| Crystal | Symmetry | System | Theory | Remark | Surface formation energy [J m⁻²] |
|---|---|---|---|---|---|
| (110) TaNbC2 surface | P4/mmm | 4.4-Å-thick slab | MACE-MPA-0 (machine-learned potential) | - | 1.86 |
| (001) Hf2TaC3 surface | I4/mmm | 13.7-Å-thick slab | DFT (PBE) | - | 1.66 |
| (11-20) Cd2Zn3S4Se surface | R3m | 7.9-Å-thick slab | DFT (PBEsol) | - | 0.40 |
| (11-20) Ge3C surface | P3m1 | 5.3-Å-thick slab | DFT (PBE) | doubtful: it includes the strain energy of another functional's geometry | 0.47 |
| (110) Mg2Si surface | Fm-3m | 6.7-Å-thick slab | PET-OMAD-S (machine-learned potential) | - | 0.91 |
| (100) Ga3P2As surface | I-4m2 | 5.8-Å-thick slab | DFT (PBEsol) | - | 0.86 |
| (11-20) AlVC2 surface | R3m | 8.1-Å-thick slab | DFT (PBE) | doubtful: it includes the strain energy of another functional's geometry | 2.01 |
| (100) NaHS surface | P21/m | 11.3-Å-thick slab | r2SCAN meta-GGA | - | 0.33 |